First-principles data

Crystal; System; Functional; Remark; Infrared intensity (per cell, field normal to the surface) [km/mol]
otherwise H-passivated Si(001)-(2×1) surface; band of the antisymmetric Si-H stretch of SiH2 bonded to Ge and Si (one mode per cell) at the reacting site after the step Si2H6(g) → Si2H5* + H* (at the two atoms of one dimer (bare Si and bare Ge)), computational cell 2.4 nm² in area; PBEsol; "not checked against measurements; the product may have lower forms"; 3.8
α-cristobalite SiO2(101) with 4.9 single silanols per nm²; "band of the skeletal bend at N bonded to two C and Hf (mixed with the Hf-N stretch of N bonded to two C and Hf; the higher in wavenumber of 2 such; one mode per cell) at the reacting site after the step O-H* + Hf(NEtMe)4 → O-Hf(NEtMe)3* + HNEtMe, 1.6 nm² cell"; r2SCAN+rVV10; "not checked against measurements; the product may have lower forms"; 0.1
β-Si3N4(0001) with NH2 and NH coverages of 6.0 and 6.0 nm⁻²; band of the antisymmetric N-H stretch of hydrogen-bonded NH2 bonded to Si (one mode per cell) at the reacting site after the step N-H* + MoCl5 → N-MoCl4* + HCl, computational cell 1.5 nm² in area; r2SCAN+rVV10; "not checked against measurements; the product may have lower forms"; 17
hydroxylated α-Al2O3(0001), with 15.3 bridging OH per nm²; "band of the O-H stretch of hydrogen-bonded OH bonded to two Al (the 3rd highest in wavenumber of 3 such; one mode per cell) at the reacting site after the step O-H* + MoF6 → O-MoF5* + HF, 1.4 nm² cell"; r2SCAN+rVV10; "not checked against measurements; the product may have lower forms"; 7.1